First-principles data

Mo(110) (clean surface), C atom (bonded to H, 2 C and Ni) of intact adsorbed NiCp2, at a coverage of 0.89/nm² by r2SCAN ΔSCF on r2SCAN+rVV10 geometries (remark: its lab check passed, but had no case like this; partly dissociated, with a bond stretched by over 18%; at best metastable, as a reacted form is lower) -> C 1s core-level binding energy (CLBE, Fermi-level reference, aligned to one measured peak) 284.10 eV